DFT results

Calculations on cubic K₄I₃Cl (No. 221) with DFT-LDA yield a calculated band gap of 4.01 eV.
With r²SCAN+SOC, we obtain for a neutral Ar interstitial in Y10Ga3Bi3 (P-62m) (32-atom cell, from the pure elements) (remark: doubtful: it includes the strain energy of another functional's geometry) a defect formation energy of 2.56 eV.